Calculated properties

| Compound | Symmetry | Method | Result |
|---|---|---|---|
| K₂ReBrCl₆ | P1 | r2SCAN+rVV10 shifted to the HSE06 gap | refractive index at 589 nm at 32° to the c axis 0.72; 589 nm refractive index along an indicatrix axis inclined at 40° to b 1.83; refractive index n at 5° from [100] (λ = 589 nm) 1.95 |
| C₁₀H₁₄ClNO₃ | P2₁ | r2SCAN+rVV10 shifted to the HSE06 gap | refractive index n at 47° from [100] (λ = 589 nm) 1.61; index of refraction along b at a wavelength of 589 nm 1.73; refractive index at 589 nm at 26° to the c axis 1.78 |
| MgPtTeO₆ | P3̄1c | r2SCAN shifted to the HSE06 gap | index of refraction at 589 nm for light polarized perpendicular to the c-axis 2.24; n (E ∥ c, λ = 589 nm) 2.00 |
| La₂AgBiS₅ | Pnma | r2SCAN shifted to the HSE06 gap | refractive index for 589 nm light polarised parallel to the a-axis 3.34; index of refraction along b at a wavelength of 589 nm 3.25; n (E ∥ c, λ = 589 nm) 3.18 |